Calculated properties

AcLaB₄C₂ (space group R3̄m, rhombohedral), (101̄7) face | DFT-r2SCAN | surface energy γ 1.29 J/m²
CdCON2H4Cl2 (space group P-1) | r2SCAN+rVV10 | computed E_gap 4.28 eV
Zr₂₆Ba₃Na₆N₃₉ (space group P3, trigonal), H interstitial (Hᵢ) | DFT-r2SCAN | single-atom hydrogen binding energy in the host 2.10 eV | relaxation volume of one H interstitial -1.2 Å³ | net spin moment change of the simulation cell after inserting one hydrogen atom 0.00 Bohr magnetons
InMg₂LiO₄ (space group P4/mmm, tetragonal) | r2SCAN+rVV10 | average volume per atom 9.8 Å^3/atom